Simulation summary

We ran PBEsol on Rb$_{2}$InGaH$_{4}$ (space group Amm2, no. 38) (remark: without LO-TO splitting) and found that its ω$_{max}$(Γ) is 1568 cm^-1.
When TaRuPt$_{4}$ (space group F$\bar{4}$3m, no. 216) (at the lattice parameters of TaRuNi$_{4}$) is calculated with PBEsol, the min. optical phonon freq. at Γ (imag. as negative) is -121.1 cm^-1.
We ran r2SCAN on Co4PtAl5 (space group P4/mmm) (+2.25% shear strain between [110] and [001]) (remark: without LO-TO splitting) and found that its ω$_{max}$(Γ) is 424 cm^-1.
We ran r2SCAN+D3(BJ)-ATM on Ca$_{2}$In$_{2}$S$_{5}$ (space group P$\bar{3}$m1, no. 164) and found that its atomic volume is 25 Å^3/atom.
When BeInAlSe4 (space group I-4) is calculated with PET-OMAD-S (machine-learned potential), the Voigt–Reuss–Hill shear modulus is 25.43 GPa, the Hill-averaged Young's modulus is 63.91 GPa, the elastic stiffness constant C$_{11}$ is 65.65 GPa, the elastic stiffness constant C$_{12}$ is 30.03 GPa, the elastic stiffness constant C$_{13}$ is 34.80 GPa and the elastic stiffness constant C$_{33}$ is 63.14 GPa.
We ran HSE06 on InCu4Sn (space group F-43m) (on the lattice of AgCu4Sn) and found that its calculated VBM–CBM gap is 0.0 eV.
We ran r2SCAN on K$_{2}$Ba$_{2}$BiSb (space group P$\bar{4}$m2, no. 115) ((100) in-plane biaxial strain of -1.5%) and found that its energy difference ΔE with respect to the unstrained lattice is 2.344 meV/atom and its ⟨σ$_{∥}$⟩ (tension positive) is -0.530 GPa.
We ran r2SCAN on HgCd3O4 (space group Pmmm) (+3% uniaxial strain along [010]) and found that its unit cell dimension a is 3.327 Å, its lattice parameter b is 4.863 Å, its c-axis lattice parameter is 6.667 Å, its volumetric mass density is 9.267 g/cm^3, its mean nearest-neighbour distance is 2.341 Å and its shortest Hg–neighbor distance in the first coordination shell is 2.405 Å.